Computed values

Y2ScAlO6 (space group P-6m2) by AM05 -> electron effective mass 0.90 m_e
ordered RuGe0.25Si0.75 (space group R3) by r2SCAN (remark: doubtful: the gap is so narrow that the bands may be inverted) -> electron effective mass 1.16 m_e
Ge4 N8 Si1 Sn1 (space group R3m), (0001) plane strained biaxially by -1% by revPBE -> electron effective mass 0.22 m_e
Hf1 O8 Ti2 Zr1 (space group Imm2) by PBE -> electron effective mass 1.28 m_e